DFT results

Within r2SCAN on r2SCAN+rVV10 geometries, reacted MoF6 (split into F3Mo (on N) and 3 × F (on Si)) on bare β-Si3N4(0001) (coverage 0.67 per nm²) (remark: the surface is metastable, as it has a lower form; other products may be lower) is found to have a ΔE_vac (adsorbate-covered minus adsorbate-free surface) of -0.26 eV. Within r2SCAN on r2SCAN+rVV10 geometries, reacted SiI4 (split into I3Si (on O) and I (on Hf)) on non-crystalline HfO2 carrying 6.7 OH per nm² of surface (coverage 0.84 × 10¹⁴ cm⁻²) (remark: one small patch, and a learned potential made the glass; other products may be lower) is found to have a ΔE_vac (adsorbate-covered minus adsorbate-free surface) of 0.50 eV. Within r2SCAN on r2SCAN+rVV10 geometries, reacted Ta(NMe2)5 (turned into C10H31N5Ta (with H from the slab, on O)) on hydroxylated anatase TiO2(001), with 4.7 terminal OH per nm² (coverage 0.78 per nm²) (remark: the real surface's full reconstruction is left out; other products may be lower) is found to have a ΔE_vac (adsorbate-covered minus adsorbate-free surface) of -0.87 eV. Reacted HNMe2 (turned into C2H8N (with H from the slab, with no bond to the surface)) on α-quartz SiO2(10-10) with 7.6 vicinal ≡Si-OH per nm² (coverage 0.76 × 10¹⁴ cm⁻²) was studied in r2SCAN on r2SCAN+rVV10 geometries (remark: other products may be lower), where its ΔE_vac (adsorbate-covered minus adsorbate-free surface) equals -1.15 eV. Within r2SCAN on r2SCAN+rVV10 geometries, reacted acetic acid (inserted into a surface Si-Si bond) on (2×2) adatom and rest-atom reconstruction of bare Si(111) (coverage 0.65 × 10¹⁴ cm⁻²) (remark: the real surface's full reconstruction is left out; other products may be lower) is found to have a ΔE_vac (adsorbate-covered minus adsorbate-free surface) of 0.05 eV. Intact adsorbed Sn(NMe2)4 on bare GaN(10-10) (coverage 1.01 per nm²) was studied in r2SCAN on r2SCAN+rVV10 geometries, where its ΔE_vac (adsorbate-covered minus adsorbate-free surface) equals -0.93 eV. Within r2SCAN on r2SCAN+rVV10 geometries, reacted SiH2Cl2 (split into ClFH2Si (with F from the slab, with no bond to the surface) and Cl (on Zn)) on fluorinated wurtzite ZnO(10-10) with 11.9 F per nm² (coverage 0.75 × 10¹⁴ cm⁻²) (remark: the surface is metastable, as it has a lower form; other products may be lower) is found to have a ΔE_vac (adsorbate-covered minus adsorbate-free surface) of -0.35 eV.